DFT results

| Formula | Symmetry | Theory | Result |
|---|---|---|---|
| SrMnAl4 | Pmma | r2SCAN | shortest Mn–Al bond length 2.41 angstrom; shortest Sr–Mn bond length 3.11 angstrom |
| Co3FeS8 | R-3 | r2SCAN | nearest-neighbour S–S distance 2.09 angstrom; shortest Fe–S bond length 2.27 angstrom; shortest Co–S bond length 2.31 angstrom |
| YAg3Ti4O12 | Im-3 | r2SCAN | shortest Ti–O bond length 1.96 angstrom; shortest Ag–O bond length 2.21 angstrom; shortest Y–O bond length 2.58 angstrom |
| monoclinic MgVF₅ | #14 | r2SCAN+U | shortest V–F bond length 1.87 angstrom; shortest Mg–F bond length 1.93 angstrom |